Computed values

beryllium cadmium zinc sulfide (BeCd₂ZnS₄) (space group R3m, #160), +2.4% uniaxial strain along [11-20], other dimensions held
functional: PBEsol
static dielectric constant: 10.1

In₃Na₃SeS₅ (space group P31m, #157)
functional: PBEsol
static dielectric constant: 14.5

Zn₂SiO₄-III
functional: PBEsol
static dielectric constant: 6.8
experiment: Zn2SiO4 (willemite): static permittivity = 6.6 (ceramic, millimeter-wave frequency)

Al₃In₂As₃P₂ (space group R3m, #160), +1% biaxial strain in the (0001) plane
functional: r2SCAN
static dielectric constant: 11.3

SrSnO3 (space group R-3c)
functional: r2SCAN
static dielectric constant: 20.6
experiment: SrSnO3 (perovskite, Pnma): static permittivity = 18 (ceramic, 293 K, at 1 MHz)

gallium phosphide (GaP) (space group P4₂/mnm, #136)
functional: r2SCAN+D3(BJ)
static dielectric constant: 10.7
experiment: GaP (cubic, F-43m): static permittivity = 11.1

Na₈SF₆ (space group R3̄, #148)
functional: PBEsol
static dielectric constant: 6.1

calcium oxide (CaO₂) (space group C2/c, #15), +3% uniaxial strain along [010], other dimensions held
functional: PBEsol
static dielectric constant: 10.3